| Compound | Case | Theory | Remark | Standard Gibbs free energy change at 25 °C [kJ mol⁻¹] |
|---|---|---|---|---|
| aqueous conversion of [In(HO2)3(H2O)3] (octahedral, singlet, ligand bound by 3 O, protonated at O ×3) to [In(HO2)3(H2O)4] (pentagonal bipyramidal, singlet, ligand bound by 3 O, protonated at O ×3) | balanced by liquid water; ligand, in any protonation state: peroxide | ωB97M-V/SMD//B3LYP-D4 with no outer waters | not checked against measurements | 21.8 |
| aqueous conversion of [Zn(P2O7)(H2O)4]²⁻ (octahedral, singlet, ligand bound by 2 phosphoryl O) to [Zn(P2O7)(H2O)3]²⁻ (trigonal bipyramidal, singlet, ligand bound by 2 phosphoryl O) | balanced by liquid water; ligand, in any protonation state: pyrophosphate | PBE0-D3(BJ)/SMD//B3LYP-D4 with no outer waters | not checked against measurements | 0.7 |
| aqueous conversion of [SbCl2(OH)(H2O)] (seesaw, singlet) to [SbCl2(OH)] (trigonal pyramidal, singlet) | balanced by liquid water | LC-ωPBE-D3(BJ)/SMD//B3LYP-D4 with no outer waters | not checked against measurements | -6.4 |
| aqueous conversion of [Cr(C3H2O4)(H2O)4]⁺ (octahedral, quartet, ligand bound by 2 carboxyl O) to [Cr(C3H3O4)(OH)(H2O)4]⁺ (octahedral, quartet, ligand bound by 1 carboxyl O, protonated at carboxyl O) | balanced by liquid water; ligand, in any protonation state: malonate | PBE0-D3(BJ)/SMD//B3LYP-D4 with no outer waters | not checked against measurements | 34.3 |